Simulation summary

Compound	Space group	System	Functional	Remark	Result
In-Ga-Zn oxide (amorphous, 10:1:1 metal atomic ratio)	-	6 Ga atoms, sample 6, generated by quenching, no defect introduced	LAK on r²SCAN geometries	such values missed their lab check; a learned potential made the glass	mean size of the quadrupole coupling C_Q of ⁷¹Ga (over all) 16.7 MHz; mean size of the quadrupole coupling C_Q of ⁷¹Ga (over the 4 bonded to 4 O) 14.3 MHz
solid Co(C7H10N2)2(C8H5F3NO)2 (C7H10N2 has SMILES CN(C)c1ccncc1, C8H5F3NO has SMILES [O-]C(=Cc1ccccn1)C(F)(F)F)	-	molecular crystal, sp. gr. P-1, Z(primitive) = 1	r²SCAN-D4//rev-vdW-DF2	the same calculation in rev-vdW-DF2 missed its lab check on differences between like compounds; melting and decomposition are ignored; this method overstates metal-organics' vapor pressures, on average over tenfold; a free molecule has an imaginary mode; a very soft mode may overstate the entropy and pressure	log10 of the vapor pressure in Pa (25 °C) -15.2; log10 of the vapor pressure in Pa (275 °C) 1.6; log10 of the vapor pressure in Pa (325 °C) 3.3; log10 of the vapor pressure in Pa (375 °C) 4.7; sublimation temperature at a vapor pressure of 1 Torr 562 K
amorphous SiO2 with 1.4 free OH per nm²	-	one impact of a neutral 25 eV O atom, incident along the normal, on a line that passes 0.34 Å from O 0.6 Å below the top and 1.46 Å from Si 1.2 Å below the top, slab at 0 K, at the moment of the greatest force on the projectile	r²SCAN molecular dynamics	one trajectory, not a mean; a learned potential made the glass	force on the projectile 65.5 eV/Å; distance from the projectile to the nearest O atom 0.99 Å; kinetic energy of the projectile 10.52 eV
β-Si3N4	P63/m	Mg on Si's site next to Mg on Si's site, in its lowest form at each charge	r2SCAN	the pair may not be bound; the supercell may bias an open shell's anisotropy; not checked against measurements	slope of the formation energy with tensile biaxial strain in the (001) plane (charge -3, Fermi level at the valence band top) -452 meV/%; slope of the formation energy with tensile strain under uniaxial stress along [100] (charge -3, Fermi level at the valence band top, minimum over orientations) -199 meV/%; slope of the formation energy with tensile strain under uniaxial stress along [100] (charge -3, Fermi level at the valence band top, maximum over orientations) -87 meV/%
HfO2 (amorphous) on WS2 (monolayer)	-	Hf atom (bonded to 6 O at 1.96 to 2.30 Å; 1.9 Å from the defect's centre; 2.2 Å into the amorphous HfO2 from the interface) at an O vacancy (charge +2; 1.1 Å into the amorphous HfO2 from the interface) in a stack	HSE06 ΔSCF on HSE06+D3(BJ) geometries	atoms' shifts narrowly missed their lab check; one small model of the interface; atoms move off their sites; the defect has rebonded away from its first site; the frozen core made Hf's shifts 21% too large in test molecules	core-level Hf 4f binding-energy shift (relative to the mean line inside the amorphous HfO2 without the defect) 0.76 eV
clean Rh(111)	-	N atom (in NH; bonded to H, and to 3 Rh of the surface) of the adsorbed product of the step NH2* → NH* + H* (earlier: NH2 is adsorbed alone), coverage = 1.01/nm2	r²SCAN on r²SCAN+rVV10 geometries	the product may have lower forms	Bader charge of N (ground state) -0.96 e; Bader charge of N (with the core hole, counting its charge) -1.08 e; adsorbate's gain of Bader electrons with the core hole (which overstates the charge transfer) 0.94
indium zinc oxide (amorphous, 2 In per 1 Zn)	-	O atom (of a hydroxyl; neighbours In at 2.19 Å (which has 6 O), In at 2.22 Å (6 O), In at 2.25 Å (6 O); H at 1.012 Å; 1.01 Å from the defect) at interstitial H (charge +1; as a hydroxyl; nearest metals In at 2.6 Å, In at 2.7 Å, In at 2.8 Å, In at 2.9 Å and In at 3.0 Å)	LAK with a full core hole on r²SCAN geometries	such values missed their lab check; a learned potential made the glass	shift of the onset of the O K-edge absorption (relative to the same atom without the defect) 1.73 eV; shift of the centroid of the O K-edge absorption (relative to the same atom without the defect) 1.40 eV
Nb2O5 with an amorphous structure	-	reaction Nb-O + HF → Nb-F + H-O of one molecule with one Nb-O bond, for one 1.79 Å Nb–O bond chosen for its low-energy transition state, attacked Nb coordinated by 6 O, leaving O by 2 Nb, Nb–O–Nb angle 144°	r²SCAN on r²SCAN+rVV10 geometries	the same calculation in r2SCAN+rVV10 missed its lab check on reaction energies; a learned potential made the glass; other bonds change too; the search is unsure in glasses with a metal; the molecule falls apart with no barrier; the attacked bond doesn't fully break	reaction energy (from the free gas and the empty glass, negative if favourable) -0.81 eV
Si–N bond rupture upon HF attack on the silicon nitride model compound SiF3-NHSiF3 in aqueous media	-	3 additional explicit water molecules, 1 M etchant, associative mechanism	ωB97M-V/C-PCM//B3LYP-D4	this method missed its lab check; in ωB97M-V/SMD it lies below a neighboring minimum, so is no barrier from that side	Gibbs energy of the third transition state relative to the separated reactants (H transfer, 25 °C) 14.8 kJ/mol
clean Cu(111)	-	F atom (in F5Mo; bonded to Mo, and to Cu of the surface; F-Mo 2.04 Å, F-surface Cu 2.09 Å; one of 2 alike) of the adsorbed product of the step MoF6 → MoF5* + F*, coverage = 1.14/nm2	PBEsol ΔSCF on r²SCAN+rVV10 geometries	not checked against measurements; may be in another magnetic state; the product may have lower forms	core-level F 1s binding-energy shift (relative to F bonded to Mo in gaseous MoF6, after adding the adsorbate-free surface's work function) -4.96 eV
In-Ga-Zn oxide (amorphous, 3:1:2 metal atomic ratio)	-	O atom (bonded to 1 In and 2 Ga; 4.00 Å from the defect) at an O vacancy (charge 0; the missing O was bonded to 3 In; nearest metals In at 1.9 Å, In at 1.9 Å, In at 2.3 Å, Zn at 3.5 Å and Zn at 3.5 Å)	r2SCAN	not checked against measurements; a learned potential made the glass; with the core hole its sign may differ	initial-state O 1s binding-energy shift (relative to its element's mean in the defect-free film) 0.70 eV; initial-state O 1s binding-energy shift (relative to the same atom without the defect) -0.04 eV
InSb (F-43m) at a substitutional S doping level of 4.5×10²⁰ cm⁻³ (Sb-site dopant fraction x = 3.12%)	-	periodic impurity array (q = 0), undoped r2SCAN+rVV10 latt. params., w/o SOC	LAK on r²SCAN geometries	not checked against measurements; the Fermi level is uncertain; the sampled k-points may miss some valleys	Fermi level above the conduction band edge 1.001 eV
(010)-oriented α-MoO3 with 3.1 HCl/nm² adsorbed on a previously adsorbate-free surface	-	A = 1.29 nm² per surface cell	r²SCAN+rVV10	a rebuilt layer, which a real surface needn't reach; the slab may be too thin	mean Bader charge before the modification (lifted surface O bonded to 2 H of the added atoms) -0.96 e; mean Bader charge after the modification (lifted surface O bonded to 2 H of the added atoms) -1.20 e; mean length of the intact back bonds to Mo before the modification (lifted surface O bonded to 2 H of the added atoms) 1.750 Å; mean length of the intact back bonds to Mo after the modification (lifted surface O bonded to 2 H of the added atoms) 2.184 Å
zincite (ZnO)	-	defect pair of Si at the Zn position and N at the O position, charge +1, Cs symmetry, local vibrational mode: the 10th highest of 10, in a phonon gap	r2SCAN	its lab check passed, but had no case like this	harmonic wavenumber 301 cm-1; harmonic wavenumber (³⁰Si in place of ²⁸Si at the defect's Si) 299 cm-1; harmonic wavenumber (¹⁵N in place of ¹⁴N at the defect's N) 300 cm-1
gas-phase protolysis Ir(CH2CHCHCH2)Cp + N2H4 → Ir(CH2CHCHCH2)(NH2NH) + CpH	-	-	ωB97X-D3(BJ)	-	Ir-C distance (reacting bond in the first reactant) 2.19 Å; Ir-C Mayer bond order (reacting bond in the first reactant) 2.16; Hirshfeld charge on the Ir in the first reactant 0.15 e; H-N distance (reacting bond in the second reactant) 1.02 Å; H-N Mayer bond order (reacting bond in the second reactant) 0.99
reaction Sc(acac)3(g) + SiCl4(g) → ScSi(s) + 9/2 C2H2(g) + 6 CO(g) + 4 H2(g) + 4 HCl(g)	-	acac: acetylacetonate	r²SCAN+rVV10//rev-vdW-DF2	this method missed its lab check, putting depositions too far uphill	electronic reaction energy 30.01 eV; reaction free energy with each gas at 1 bar (200 °C) 16.21 eV; reaction free energy with each gas at 1 bar (300 °C) 13.78 eV; reaction free energy with each gas at 1 bar (400 °C) 11.33 eV